Computed values

diamond cubic Si (Fd-3m), interstitial Re, charge 0, spin 1/2, about D2 symmetry, nucleus: Si with 4 Si at 2.35 to 2.39 Å and 1 Re at 2.72 Å, 2.72 Å from the atom with the most spin, mean of 2 alike, the lower in isotropic coupling's size of 2 such by HSE06 (remark: sensitive to the k-mesh; rough, as it's sensitive to the k-mesh; the isotropic part lacks core polarization) -> eigenvalue of A(²⁹Si) closest to zero 11.7 MHz, median-magnitude eigenvalue of A(²⁹Si) 13.3 MHz, ²⁹Si HF tensor principal value Aii (largest in magnitude) 14.0 MHz